compound, case, theory, remark, trap level Et(+1/-1) referenced to EV of orthorhombic Hf0.5Zr0.5O2 [eV]
interstitial H near the interface of orthorhombic Hf0.5Zr0.5O2(100) on amorphous SiO2, "1.4 Å into the amorphous SiO2 from interface 2, bonded to 1 O at charge +1, bonded to 1 Hf + 1 Zr at charge -1", HISS, one site in one model; its depth differs with its charge; the same calculation in HSE06 missed its lab check, 5.38